Simulation summary

## low-density amorphous InGaZnO4 (5.53 g/cm³), Ga atom (bonded to 5 O at 1.84 to 2.26 Å), quenched sample no. 8, free of defects
HSE06 on r2SCAN geometries results
remark: such values missed their lab check; a learned potential made the glass
gallium-71 quadrupolar coupling C_Q: -14.7 MHz

## wurtzite-type ZnO(0001) capacitor with N-terminated TaN(111) electrodes at zero bias, single-domain film of 8 cation layers, sharp interfaces, rocksalt TaN electrodes strained to the film lattice
r2SCAN+rVV10 results
remark: not checked against measurements
mean out-of-plane polar shift between the cation and anion sublattices in the bulk: 0.63 Å

## wurtzite AlN with Yb on 4.17% of the cation sites, stress-free, one quasi-random Al46Yb2N48 cell, single domain
DFT-LDA results
remark: the same calculation in r2SCAN+rVV10 missed its lab check
piezoelectric tensor component d33: 7.0 pm/V
piezoelectric tensor component d31: -2.9 pm/V
piezoelectric tensor component d15: -3.4 pm/V
effective piezoelectric coefficient d33,f of a clamped film along c: 5.03 pm/V

## Br⁺ fragment ion production via e⁻ + HfCl2Br2 → HfCl2Br + Br⁺ + 2e⁻ in the gas phase
CCSD(T)//ωB97X-D3(BJ) results
remark: not checked against measurements
thermochemical onset at 0 K: 16.18 eV

## bare Mo(110) vs. amorphous Si3N4, NH2 and NH densities 4.3 and 4.3 nm⁻², initial uptake of bis(ethylbenzene)molybdenum after the inhibitor 3-hexyne (100 Pa; a layer with a one-molecule gap in each cell wherever it stays), precursor supplied at 10 Pa
transition-state theory on optB88-vdW//r2SCAN+rVV10 (no better than guessing on published processes) results
remark: r2SCAN+rVV10 missed its lab check on sticking probabilities; first steps on ideal surfaces, not a film's selectivity; one patch of a glass that a learned potential made; the slab has a lower form; this approach missed its lab check on selectivity; uptake on Mo(110) is rough; uptake on Si3N4 is rough
log10 of the uptake rate ratio of Mo(110) to Si3N4 at 150 °C: 12.7
log10 of the uptake rate ratio of Mo(110) to Si3N4 at 250 °C: 10.4
log10 of the uptake rate ratio of Mo(110) to Si3N4 at 350 °C: 8.9

## amorphous HfO2 with 6.7×10¹⁴ OH/cm², reaction HfCl4 → HfCl3* + Cl* at a full inhibitor layer of (dimethylamino)trimethylsilane (bound by SiMe3(NMe2) + H* → SiC3H9* + C2H7N; 2.5 per nm²), less one molecule per cell,, 1.19 nm² supercell, gas pressure 10 Pa
transition-state theory on rev-vdW-DF2//r2SCAN+rVV10 results
remark: not checked against measurements; an unconfirmed saddle; one patch of a glass that a learned potential made; with estimated vibrations
Arrhenius activation energy for reaction from the adsorbed state (250 °C): 1.00 eV
log10 k_fwd (k_fwd in s⁻¹, adsorbed reactant) at 250 °C: 3.1
log10 of forward reaction events per site per second at 250 °C, disregarding the reverse reaction: 3.1

## silicon replacing one host atom in the outermost plane of the rhodium (110) surface
r2SCAN+rVV10 on rescaled rev-vdW-DF2 geometries results
remark: the same calculation in rev-vdW-DF2 missed its lab check on pure metals
substitution energy of Si for Rh relative to bulk Si and bulk Rh: -2.41 eV
solute segregation energy (zero at the corresponding site 5.2 Å deep, negative where this site is more stable): -0.95 eV

## Pt(111) (clean) vs. a-HfO2 (6.7 OH nm⁻²), initial uptake of MoO2Cl2 after the inhibitor acetylacetone (enol) (100 Pa; a layer with a one-molecule gap in each cell wherever it stays), precursor supplied at 10 Pa
transition-state theory on rev-vdW-DF2//r2SCAN+rVV10 (no better than guessing on published processes) results
remark: this method missed its lab check on sticking probabilities; first steps on ideal surfaces, not a film's selectivity; one patch of a glass that a learned potential made; the limits are for a further step that takes 1 s or no time; this approach missed its lab check on selectivity; uptake on HfO2 is rough; uptake on Pt(111) may be too low
log10 uptake-rate ratio, Pt(111) over HfO2, at 250 °C (lower bound): -2.9
upper bound on log10 of the uptake-rate ratio, Pt(111) to HfO2, at 250 °C: 0.9